First-principles data

- AlCl3 on p(2×2)-O/Ru(0001), 0.25 ML O in hcp hollows, intact molecule, surface coverage 0.99 nm^-2: r2SCAN+rVV10 q_ads (Bader, net) 0.15 e, change in work function on adsorption (ΔΦ) 0.65 eV
- SiH3(NMe2) adsorbed on α-quartz SiO2(0001) with 9.7 geminal silanols per nm², intact molecule, surface coverage 0.70 nm^-2: r2SCAN+rVV10 q_ads (Bader, net) 0.10 e, vacuum level shift upon adsorption -0.55 eV
- SiH3 on Mo(110) with 5.3 preadsorbed Cl atoms per nm², periodic surface cell of 1.12 square nanometres: rev-vdW-DF2 (remark: the layer rearranges into a higher form than its reference, and a lower one may exist) total net Bader charge summed over the adsorbate atoms -0.55 e, ΔΦ_ads 0.00 eV, highest harmonic wavenumber of the adsorbate 2156 cm^-1
- CH3CH2CH2CH adsorbed on Si/Ti-terminated C54-TiSi2(131) (axes a < b < c): rev-vdW-DF2 total net Bader charge summed over the adsorbate atoms -1.16 e, ΔΦ upon adsorption (1 adsorbate per 1.11 nm²) -0.45 eV, highest harmonic wavenumber of the adsorbate 3012 cm^-1
- N2O on a-Al2O3 with 7.2 F per nm², intact molecule, surface coverage 0.90 nm^-2: r2SCAN+rVV10 (remark: one small patch, and a learned potential made the glass; the surface is metastable, as it has a lower form) q_ads (Bader, net) 0.01 e, vacuum level shift upon adsorption -0.59 eV
- CHC adsorbed on Rh(211): rev-vdW-DF2 total net Bader charge summed over the adsorbate atoms -0.48 e, ΔΦ upon adsorption (1 adsorbate per 1.07 nm²) -0.15 eV, highest harmonic wavenumber of the adsorbate 2975 cm^-1
- adsorbed Ti(NH2)Br4 on N/Ti-terminated TiN(100): rev-vdW-DF2 total net Bader charge summed over the adsorbate atoms -1.05 e, ΔΦ upon adsorption (1 adsorbate per 1.07 nm²) 2.05 eV, highest harmonic wavenumber of the adsorbate 3432 cm^-1
- atomic Cl adsorbed on Ir(111) precovered with 16.5 Si per nm², 1.03 nm² cell: rev-vdW-DF2 (remark: the layer has a lower arrangement that the search missed; the layer is metastable) total net Bader charge summed over the adsorbate atoms -0.73 e, ΔΦ_ads 0.22 eV, highest harmonic wavenumber of the adsorbate 334 cm^-1